Task: estimate the PBE0 result for Cs2HfF6 (P-3m1, No. 164).
Answer: calculated min. direct gap 10.15 eV, crystallographic density Dx 5.02 g/cm3 and energy above the convex hull of competing phases -43 meV atom⁻¹

Q: What does DFT (r2SCAN) give for ordered MnCo2Ga0.5Al0.5 (P4/mmm, No. 123)?
A: The formation energy is -0.29 eV per atom.

Q: What does DFT-PBE give for Li3Sn (P6_3/mmc, No. 194)?
A: The magnetic moment per atom is 0.00 μB/atom.

Q: What does DFT (r2SCAN) give for CuCoO3 (R-3, No. 148)?
A: The magnetic moment per atom is 0.00 μB/atom.